When a surface Zn atom (bonded to 4 O; 2.6 Å below the adsorbate-free surface's top heavy atom) beside the adsorbed product of the step O-ZrCl3* + H2O → O-ZrCl2(OH)* + HCl (earlier: ZrCl4 binds at O-H and loses Cl as HCl) on a-InGaZnO4 with OH coverage of 6.9 nm⁻² (adsorbate coverage of 0.86 per nm²) is calculated with HSE06 ΔSCF on r2SCAN+rVV10 geometries (remark: its lab check passed, but had no case like this; one small patch, and a learned potential made the glass; the surface is metastable, as it has a lower form; its calibration, in a metal, may not carry over; the product may have lower forms), the zinc 2p3/2 ionisation energy referred to the adsorbate-free surface's vacuum level after calibration against a single measured line is 1025.99 eV.
We ran HSE06 ΔSCF on r2SCAN+rVV10 geometries on a surface Zn atom (bonded to 4 O; 1.3 Å below the adsorbate-free surface's top heavy atom) beside the adsorbed product of the step OH* + CF3COOH → O2CCF3* + H2O on hydroxyl-covered wurtzite-type ZnO(0001) bearing 5.6 bridge-bonded OH groups per square nanometer (adsorbate coverage of 0.92 per nm²) (remark: its lab check passed, but had no case like this; the slab has an unscreened polarization field; the slab's own field lowers the top's lines by roughly 0.2 eV against the substrate's; its calibration, in a metal, may not carry over; the product may have lower forms) and found that its zinc 2p3/2 ionisation energy referred to the adsorbate-free surface's vacuum level after calibration against a single measured line is 1024.80 eV.